DFT results

| Formula | Space group | Theory | Surface energy per unit area [J/m2] |
|---|---|---|---|
| Y$_{3}$SiN$_{4}$H(101) | I4/mcm | r²SCAN | 1.45 |